| formula | symmetry | theory | density [g/cm³] | energy above the convex hull of competing phases [meV/atom] | cohesive energy [eV per atom] |
|---|---|---|---|---|---|
| Na3SnF7 | Imma | r2SCAN+rVV10 | 2.86 | 70 | 4.09 |